{"compound": "AgPtHf", "space_group": "I4mm", "method": "r2SCAN", "remark": "without LO-TO splitting", "top optical phonon [cm-1]": 185}
{"compound": "RuLaBa2O6", "space_group": "P-1", "system": "under an applied pressure of 8 GPa", "method": "PET-OMat-S (machine-learned potential)", "remark": "not the ground state; without LO-TO splitting", "top optical phonon [cm-1]": 754}
{"compound": "Hf4SiC2S", "space_group": "P-6m2", "method": "PET-OMat-S (machine-learned potential)", "remark": "without LO-TO splitting", "top optical phonon [cm-1]": 581}
{"compound": "Pt2TiS2Se4", "space_group": "P3m1", "system": "under an applied pressure of 4 GPa", "method": "rVV10", "remark": "without LO-TO splitting", "top optical phonon [cm-1]": 316}